Calculated properties

We ran DFT (PBEsol) on a (11-20)-oriented In3P2As surface (P3m1) (4.2-Å-thick slab) (remark: doubtful: it includes the strain energy of another functional's geometry) and found that its surface energy is 0.54 J/m². When the (010) face of iron nickel boride (FeNiB2) (Pmc2_1) (3.9-Å-thick slab) is calculated with PET-OMAD-S (machine-learned potential), the surface energy is 2.88 J/m². We ran SevenNet-l3i5 (machine-learned potential) on a (100)-oriented indium monobismuthide surface (P4/nmm) (5.0-Å-thick slab) and found that its surface energy is 0.25 J/m². When a (11-20)-oriented zinc zirconate surface (R3c) (7.9-Å-thick slab) is calculated with rigid-ion Morse (force field), the surface energy is 2.17 J/m². We ran MACE-MPA-0 (machine-learned potential) on the (10-11) surface of GeBi2S2Te2 (R-3m) (10.6 Å film) and found that its surface energy is -0.06 J/m². We ran PW91 on the (0001) face of platinum silicide (Pt2Si3) (P6_3/mmc) (12.0-Å-thick slab) (remark: doubtful: it includes the strain energy of another functional's geometry) and found that its surface energy is 1.08 J/m². We ran PET-OMAD-S (machine-learned potential) on the (10-10) face of Ag-Ni-Sn compound AgNiSn2 (P-3m1) (10.8-Å-thick slab) and found that its surface energy is 0.87 J/m². When the (11-20) surface of Cd2HgZn2S5 (R3m) (6.1 Å film) is calculated with MACE-MPA-0 (machine-learned potential), the surface energy is 0.31 J/m². When a (10-10)-oriented zirconium monogermanide surface (P6_3/mmc) (6.6-Å-thick slab) is calculated with DFT (PBE), the surface energy is 1.14 J/m². When a (110)-oriented strontium boride surface (Pm-3m) (8.9-Å-thick slab) is calculated with DFT (PBE), the surface energy is 2.84 J/m². We ran MEAM (force field) on the (10-11) surface of PdNi4 (R-3m) (8.9 Å film) and found that its surface energy is 1.73 J/m². We ran EAM (force field) on the (111) surface of MgZr3 (Pm-3m) (5.1 Å film) and found that its surface energy is 1.29 J/m². When the (0001) face of tantalum silicide (TaSi) (P6_3/mmc) (9.8-Å-thick slab) is calculated with r2SCAN meta-GGA (remark: doubtful: it includes the strain energy of another functional's geometry), the surface energy is 1.30 J/m². We ran DFT (PBEsol) on the (100) face of titanium nickel silicide (TiNiSi2) (Pmn2_1) (7.6-Å-thick slab) (remark: doubtful: it includes the strain energy of another functional's geometry) and found that its surface energy is 1.68 J/m². When the (010) face of Ca-La compound CaLa5 (C2/m) (7.5-Å-thick slab) is calculated with DFT (PBEsol), the surface energy is 1.05 J/m². When the (10-10) surface of CuAl3 (P-3m1) (7.2 Å film) is calculated with DFT (PBEsol), the surface energy is 0.77 J/m². When a (110)-oriented B2 CuY surface (9.7-Å-thick slab) is calculated with PET-MAD-S 1.6 (machine-learned potential), the surface energy is 1.03 J/m². When the (100) surface of ThRu2Ge2 (I4/mmm) (8.5 Å film) is calculated with PET-OMat-S (machine-learned potential), the surface energy is 1.73 J/m². We ran SevenNet-0 (machine-learned potential) on the (100) face of Ni-Cu compound NiCu2 (Immm) (5.0-Å-thick slab) and found that its surface energy is 1.78 J/m². We ran MACE-MPA-0 (machine-learned potential) on a (110)-oriented MoSi2-type Ni2Ta surface (4.5-Å-thick slab) and found that its surface energy is 1.87 J/m². We ran r2SCAN meta-GGA on a (111)-oriented cubic strontium difluoride surface (Fm-3m) (16.6-Å-thick slab) and found that its surface energy is 0.44 J/m². Measurements on the (111) surface of SrF2 (Fm-3m) find a surface energy of 0.43 J/m² (single crystal, (111) face, cleavage). We ran RPBE on the (0001) surface of C40 VSi2 (P6222) (4.2 Å film) (remark: doubtful: it includes the strain energy of another functional's geometry) and found that its surface energy is 2.01 J/m². When the (110) surface of LiSi2N3 (Cmc21) (13.8 Å film) is calculated with revTPSS (remark: doubtful: it includes the strain energy of another functional's geometry), the surface energy is 1.75 J/m². When a (010)-oriented ZrGa2-type Al2Ti surface (6.0-Å-thick slab) is calculated with MACE-MPA-0 (machine-learned potential), the surface energy is 1.67 J/m².